crystal	symmetry	functional	result
B3N3H12	Pbcm	r2SCAN+rVV10	E<sub>f</sub> -0.42 eV per atom
La<sub>3</sub>Pd<sub>2</sub>PtSn<sub>3</sub>	P-62m	r²SCAN	average imaginary part of the interband relative permittivity (800–2500 nm) 23
Ag<sub>2</sub>GeSrTe<sub>4</sub>	I222	HSE	calculated band gap 0.00 eV
Rb3Bi3US8	R-3m	r2SCAN+rVV10	Bi quadrupolar coupling magnitude 73.7 MHz; Bi NQR frequency ν<sub>NQR</sub> (highest line) 11.5 MHz
C<sub>22</sub>H<sub>14</sub>Br<sub>2</sub>N<sub>2</sub>	Pnc2	r2SCAN+rVV10 shifted to the HSE06 gap	direct absorption onset at α = 1 μm⁻¹ 4.24 eV; calculated optical absorption onset relative to E<sub>g</sub> 0.11 eV; direct absorption onset at α = 10 μm⁻¹ 4.26 eV; α<sub>dir</sub>(589 nm) 0.00 per μm; η<sub>max</sub> of an ideal 0.5 μm thick solar cell (direct transitions only) 0.0 %
CoNiSi<sub>2</sub>Y	I-4m2	r²SCAN	hyperbolic window width 0.00 eV; average imaginary part of the interband relative permittivity (800–2500 nm) 23
AlMgNiRu	F-43m	r²SCAN	B<sub>0</sub> 158 GPa
BaPdSb<sub>2</sub>	Cmcm	r2SCAN+rVV10	R(450 nm) 39 %; R(550 nm) 43 %; R(633 nm) 51 %; R(650 nm) 52 %